When the band of the antisymmetric deformation of CH3 bonded to N (4 modes per cell) at the reacting site after the step SiMe3(NMe2) → SiMe3* + NMe2* on clean Al(111) (cell area 1.1 nm²) is calculated with r2SCAN+rVV10 (remark: such values missed their lab check in r2SCAN+rVV10; the product may have lower forms), the lowest harmonic normal-mode frequency within the band is 1448 cm-1 and the upper end of the band's harmonic frequency range is 1496 cm-1.
When the band of the bend of NH bonded to two Si (mixed with the antisymmetric Si-N stretch of NH bonded to two Si; the higher in wavenumber of 2 such; 2 modes per cell) at the reacting site after the step Mo(CO)6 → Mo(CO)5* + CO on (0001)-oriented β-Si₃N₄ with 6.0 NH₂ and 6.0 NH surface species per nm² (cell area 1.5 nm²) is calculated with r2SCAN+rVV10 (remark: such values missed their lab check in r2SCAN+rVV10; the product may have lower forms), the lowest harmonic normal-mode frequency within the band is 1161 cm-1 and the upper end of the band's harmonic frequency range is 1191 cm-1.